Within r2SCAN meta-GGA, B replacing Si neighboring a vacancy on the O sublattice in low quartz (silicon dioxide) (net magnetization 0 μB (q = +1), 1 μB (q = 0), metastable geometry for q = 0) is found to have a generalized coordinate change ΔQ, charge states +1/0 of 9.78 amu^½ Å and a max. atomic displacement, +1/0 of 0.98 Å. Within LAK on r2SCAN geometries, an O atom (bonded to 1 In and 2 Ga; 2.70 Å from the defect) at an O vacancy (charge +2; the missing O was bonded to 2 In and 1 Ga; nearest metals In at 2.2 Å, Ga at 2.3 Å, In at 2.6 Å, In at 3.0 Å and Ga at 3.4 Å) in amorphous In-Ga-Zn oxide (In:Ga:Zn = 3:2:1) (remark: such values missed their lab check; a learned potential made the glass) is found to have a C_Q (e²qQ/h) of ¹⁷O of 5.31 MHz. gaseous Mo(CO)(PH3)⁺ (cation of: carbonyl(phosphine)molybdenum) was studied in ωB97M-V//ωB97X-D3(BJ), where its ground state multiplicity M equals 6. Within harmonic transition-state theory on r2SCAN+rVV10//rev-vdW-DF2, the elementary step MoO<sub>2</sub>I<sub>2</sub>* → MoOI<sub>2</sub>* + O* on B-covered Mo(110) with 23.2 preadsorbed B atoms per nm² (periodic surface cell of 1.12 square nanometres) (remark: the same calculation in rev-vdW-DF2 missed its lab check on clean surfaces' barriers; the path may rise further; only an estimate, as no saddle converged; may be too fast, as any rise to the separated fragments isn't counted) is found to have a log10 of the forward rate constant in s⁻¹ at 200 °C of 9.7, a log10 of the forward rate constant in s⁻¹ at 300 °C of 10.1, a log10 of the forward rate constant in s⁻¹ at 400 °C of 10.4 and a log10 of the probability of reaction per surface impingement from the gas at 300 °C of 0.0. Within transition-state theory on rev-vdW-DF2//r2SCAN+rVV10, the reaction [C5H6O2]H* + Ru(EtCp)2 → [C5H6O2]Ru(EtCp)* + EtCpH (Ru(EtCp)2 = bis(ethylcyclopentadienyl)ruthenium) at a full inhibitor layer of acetylacetone (enol) (bound by Hacac → C5H7O2* + ½ H2; 2.5 per nm²) on clean Ru(0001) (1.57 nm² supercell, gas pressure 10 Pa) (remark: not checked against measurements; with estimated vibrations) is found to have a log10(k/s⁻¹) from the adsorbed state at 250 °C of -10.7. Within HSE06 hybrid DFT, a single N-for-O substitution in an amorphous InGaZnO<sub>4</sub> model obtained by cooling at 270 K ps⁻¹ (O site, d(O–Ga) = 1.90, 2.04 Å and d(O–In) = 2.12, 2.30 Å in the defect-free cell, E<sub>F</sub> = E<sub>CBM</sub>, chemical potentials from ½N<sub>2</sub> and ½O<sub>2</sub>) (remark: a learned potential made the glass; not checked against measurements, and a related check on crystals missed; one site in one model) is found to have a ΔE<sub>f</sub> (charge +1) of 5.18 eV and a ΔE<sub>f</sub> (charge -1) of 4.02 eV. SiHCl<sub>3</sub> adsorbed on the hydroxylated α-Al<sub>2</sub>O<sub>3</sub> (0001) surface (15.3 bridging OH nm⁻²) (undissociated, 0.73 molecules/nm²) was studied in HSE06-D3//r2SCAN+rVV10 (remark: not checked against measurements), where its adsorption energy (negative if bound) equals -0.60 eV. Within PBEsol on HSE06 geometries, Cl on C's site in 4H-SiC in P63mc (4H polytype, charge +2, spin 1/2, on the hexagonal site of C, about Cs symmetry) is found to have a total carbon spin population of 0.29 electrons, a total chlorine spin population of 0.02 electrons and a total silicon spin population of 0.69 electrons. Within rev-vdW-DF2//r2SCAN+rVV10, the reaction NH3(g) → N(surface) + 3/2 H2(g) on RuAl(110) + 4.0 N/nm² (adsorbed on the bare surface) (in-plane supercell area: 1.00 nm2) (remark: r2SCAN+rVV10 missed its lab check; r2SCAN+rVV10's magnetism here may be an artefact) is found to have a mean reaction energy between zero coverage and this coverage of 0.06 eV. The Ti self-interstitial in Al<sub>2</sub>Ti in #65 (with lattice parameters ordered a < b) was studied in RPBE + transition-state theory with r2SCAN vibrations (remark: the same calculation in r2SCAN missed its lab check on diffusion in compounds; a lower path may exist), where its base-10 logarithm of the a-axis defect diffusivity in cm²/s at 300 °C equals -11.9. Within r2SCAN meta-GGA, interstitial B at the Lomer edge dislocation in elemental silicon in #227 (Burgers vector 1/2⟨110⟩, line along ⟨110⟩, glide plane (001), core structure: 5/7 ring, one defect per 15.4 Å of line) (remark: this method missed its lab check; the crystal between the cell's cores is strongly sheared) is found to have a dislocation binding energy with the Fermi level at the middle of the band gap, positive if attractive, defect charge +1 in the bulk and -1 at the dislocation core of 1.78 eV, an E<sub>b</sub> to the dislocation (q = +1, E<sub>b</sub> > 0 attractive) of 1.38 eV, an E<sub>b</sub> to the dislocation (q = 0, E<sub>b</sub> > 0 attractive) of 1.95 eV and an E<sub>b</sub> to the dislocation (q = -1, E<sub>b</sub> > 0 attractive) of 2.28 eV. CH<sub>3</sub>F_ads → CH<sub>3</sub>_ads + F_ads on silicon-terminated CoSi<sub>2</sub>(111) was studied in optB88-vdW//rev-vdW-DF2 (remark: not checked against measurements), where its reaction energy at infinite separation of the adsorbed species equals -1.92 eV. Within DD-PBE0 on HSE06 geometries, In on Hf's site in monoclinic HfO2 in P21/c (charge +1, spin 1, about C1 symmetry, nucleus: O with 2 Hf at 2.07 to 2.10 Å, 1 O at 2.32 Å and 1 In at 2.50 Å, 2.98 Å from the atom with the most spin) (remark: a lower, rearranged state exists) is found to have a ¹⁷O A<sub>iso</sub> of -23.0 MHz, a uniaxial hyperfine constant b of the oxygen-17 nucleus (A∥ = a + 2b) of -46.8 MHz, an e²qQ/h for ¹⁷O of -11.1 MHz and a spin density integrated over the atom's Voronoi cell of 0.600 electrons. rutile TiO2 with 2 Al for Ti and 1 O vacancy in 16 formula units (lowest arrangement found, (101) film clamped to the lattice of MoO2, space group P1, the ideal rutile cell's axes, single domain at 0 K and fixed strain) was studied in r2SCAN+rVV10 with PBEsol's Born charges and ε∞ (remark: this method missed its lab check; the rutile cell can't hold a distortion that may lower it; for one orientation of the dopants; seems to include a switch that may be irreversible; the cell is polar, so this may be a frozen ferroelectric's response; undoped rutile TiO2 comes out much too soft), where its out-of-plane ε<sub>r</sub> between E = −1 and +1 MV/cm equals 152, its through-thickness polarization induced by a 1 MV/cm field (polarity with the weaker response) equals 8.47 μC/cm2 and its stored energy density at an out-of-plane field of 1 MV/cm in the stiffer direction equals 4.12 J/cm³. O at the Σ9 (111)/(-1-15)[1-10] asymmetric tilt grain boundary in fcc Cu (most stable site, one solute atom per 1.00 nm²) was studied in r2SCAN meta-GGA, where its d<sub>min</sub>(O-Cu) at the O solute equals 1.94 Å, its Bader charge of the O solute equals -1.12 e and its Voronoi volume V<sub>V</sub> of solute O equals 9.1 Å^3. Within harmonic transition-state theory on optB88-vdW//rev-vdW-DF2, the reaction Ti(N(CH3)2)Cl2* → TiCl2* + N(CH3)2* on Al-terminated Al3Ti(110) (remark: the same calculation in rev-vdW-DF2 missed its lab check on barriers) is found to have a log10 of the forward rate constant in s⁻¹ at 200 °C of 3.3, a log10 of the forward rate constant in s⁻¹ at 300 °C of 5.0, a log10 of the forward rate constant in s⁻¹ at 400 °C of 6.2 and a log10 of the reverse rate constant in s⁻¹ at 300 °C, per site at unit coverages of 6.7. the Se–Pt pair (neutral atoms, isolated) (zero of energy at infinitely separated atoms, lowest electronic state obtained) was studied in scalar-relativistic LDA (remark: not checked against measurements; lacks spin-orbit coupling, which matters here), where its interaction energy ΔE<sub>int</sub> at 1.1 Å equals 126.8 eV, its interaction energy ΔE<sub>int</sub> at 1.2 Å equals 76.60 eV, its interaction energy ΔE<sub>int</sub> at 1.3 Å equals 45.40 eV, its interaction energy ΔE<sub>int</sub> at 1.4 Å equals 25.75 eV, its interaction energy ΔE<sub>int</sub> at 1.5 Å equals 13.30 eV and its interaction energy ΔE<sub>int</sub> at 1.6 Å equals 5.417 eV. Within HSE06 hybrid DFT, oxygen vacancy near the a-HfO<sub>2</sub>/a-SiO<sub>2</sub> interface (0.3 Å into the amorphous HfO2 from interface 1, total charge 0, reaction: the O vacancy + H2 → 2 H on its cations) (remark: one path at one site in one model; the H2 is bound to the site; the reactants have a lower arrangement; not checked against measurements) is found to have a barrier for the forward reaction of 0.23 eV and a reaction energy, ΔE of -1.17 eV. gaseous IrO2I2⁻ (singlet, anion of: diiododioxoiridium) was studied in ωB97M-V//ωB97X-D3(BJ), where its electronic energy of the triplet state with respect to the singlet state equals 0.62 eV. an O vacancy near the interface of amorphous SiO2 on amorphous InGaZnO4 (model 2) (0.5 Å into the amorphous InGaZnO4 from interface 1, at a site bonded to 1 In + 1 Si + 1 Zn) was studied in HISS (remark: one site in one model; the glass itself may hold the carrier; includes a wider rearrangement of the stack; not converged with the cell's size; a lower structure may be missing; the same calculation in HSE06 missed its lab check), where its defect level (+2/0) above E<sub>V</sub> of a-InGaZnO<sub>4</sub> equals 3.41 eV. an individual C atom on the (110) surface of W was studied in RPBE (remark: the same calculation in r2SCAN+rVV10 missed its lab check on barriers), where its hopping barrier along the easiest diffusion direction equals 1.045 eV. the gas-phase dissociative ionization e⁻ + In(iPr)3 → In(iPr)2 + iPr⁺ + 2 e⁻ was studied in PBE0-D3(BJ)//ωB97X-D3(BJ) (remark: not checked against measurements), where its thermochemical threshold E<sub>th</sub>(0 K) equals 9.42 eV. the gas-phase dissociation NHSiMe3⁻ → (CH3)2SiNH⁻ + CH3 (parent molecule: trimethylsilylaminyl radical) was studied in ωB97M-V//ωB97X-D3(BJ) (remark: not checked against measurements), where its dissociation energy D_0 equals 3.61 eV. Butylphosphonic acid adsorbed on m-ZrO<sub>2</sub>(-111) hydroxylated with 4.5 bridging OH nm⁻² (1.33 nm² supercell, gas pressure 10 Pa) was studied in transition-state theory on HSE06-D3(BJ)//r2SCAN+rVV10 (remark: not checked against measurements; includes a rearrangement of the surface), where its log10 of the fractional coverage of physisorbed or chemisorbed intact molecules in equilibrium with the gas at 250 °C, not counting reactions equals 0.0. Within optB88-vdW//rev-vdW-DF2, Ta(HN(CH3)2)(N(CH3)2)4N adsorbed on N-terminated ε-TaN(10-11) (remark: the same calculation in rev-vdW-DF2 missed its lab check; some starts fell apart, so it may be short-lived) is found to have an energy of formation from Ta(s), CH<sub>4</sub>(g), NH<sub>3</sub>(g) and H<sub>2</sub>(g) of 4.03 eV. Within PBE0-D3(BJ)/SMD//B3LYP-D4, the cleavage of the Si–O bond by aqueous HF<sub>2</sub>⁻ in the Si(OH)<sub>3</sub>-OSi(OH)<sub>3</sub> cluster model of SiO<sub>2</sub> (4 additional explicit water molecules, 1 M etchant, associative mechanism) (remark: this method missed its lab check) is found to have a Gibbs free energy of the reactant complex relative to the separated reactants at 25 °C of -16.1 kJ mol⁻¹, a first transition-state free energy referenced to the reactants at infinite separation (silicon–fluorine bond formation, 25 °C) of 32.9 kJ mol⁻¹, a G<sub>rel</sub> of the intermediate (adduct, 25 °C, separated reactants as reference) of 12.6 kJ mol⁻¹, a relative Gibbs energy of TS2 (Si-O cleavage and H transfer, 25 °C, separated reactants = 0) of 27.3 kJ mol⁻¹ and a product-complex free energy at 25 °C, referenced to the free reactants of -16.0 kJ mol⁻¹. Within r2SCAN+rVV10, the band of the antisymmetric deformation of CH3 bonded to Si (2 modes per cell) at the reacting site after the step N-H* + SiMe2(NMe2)2 → N-SiMe(NMe2)2* + CH4 on (0001)-oriented β-Si<sub>3</sub>N<sub>4</sub> with 6.0 NH<sub>2</sub> and 6.0 NH surface species per nm² (slab model with a cell area of 1.5 nm²) (remark: not checked against measurements; the product may have lower forms) is found to have an infrared intensity per cell for polarization perpendicular to the surface of 1.7 km/mol. Within DD-PBE0, oxygen vacancy in amorphous indium–gallium oxide (In:Ga atomic ratio 1:5) (model 2 (180 atoms/cell)) (remark: a learned potential made the glass; not checked against measurements) is found to have a CTL (+2/0) depth from the CBM, most stable site at each charge of 0.55 eV. Within ωB97M-V//ωB97X-D3(BJ), free-electron attachment to gas-phase In(PH<sub>3</sub>) producing the atomic indium anion and neutral PH<sub>3</sub> (remark: not checked against measurements; an atom's spin-orbit lowering may be too small) is found to have a thermochemical threshold E<sub>th</sub>(0 K) of -0.23 eV. polar orthorhombic (Pca21) ZrO2 with N on 3.12% of the anion sites and F on 3.12% of the anion sites (unstressed Zr<sub>32</sub>O<sub>60</sub>N<sub>2</sub>F<sub>2</sub> supercell, single-domain, long axis labelled 1, positive 3 along the polarization relative to the fluorite parent phase) was studied in GGA-PBEsol (remark: not checked against measurements), where its elastic constant C<sub>44</sub> equals 79 GPa, its elastic constant C<sub>55</sub> equals 83 GPa and its elastic constant C<sub>66</sub> equals 116 GPa. the reaction Pt(MeCp)* → Pt(cyclo[C(CH2)CHCHCHCH])* + H* on Si-terminated PtSi(011) (axes b < a < c) was studied in harmonic transition-state theory on optB88-vdW//rev-vdW-DF2 (remark: the same calculation in rev-vdW-DF2 missed its lab check on barriers), where its log10 of the forward rate constant in s⁻¹ at 200 °C equals 7.2, its log10 of the forward rate constant in s⁻¹ at 300 °C equals 8.1, its log10 of the forward rate constant in s⁻¹ at 400 °C equals 8.8 and its log10 of the reverse rate constant in s⁻¹ at 300 °C, per site at unit coverages equals 0.7. A C atom (in C2H6Al; bonded to 3 H and Al; one of 2 alike) of the adsorbed product of the step O-H* + AlMe3 → O-AlMe2* + CH4 on OH-terminated amorphous Ta<sub>2</sub>O<sub>5</sub> (4.7 OH nm⁻²) (at a coverage of 0.79/nm²) was studied in r2SCAN on r2SCAN+rVV10 geometries (remark: one small patch, and a learned potential made the glass; the surface is metastable, as it has a lower form; the product may have lower forms), where its net Bader charge of the carbon atom in the ground state equals -0.70 e, its Bader charge of C with the core hole (hole charge included) equals -1.36 e, its Bader electrons gained by the adsorbate upon core-hole creation (overestimates the charge transfer) equals 0.09 and its range (max − min) of C 1s shifts over like atoms in the initial-state approximation equals 0.17 eV.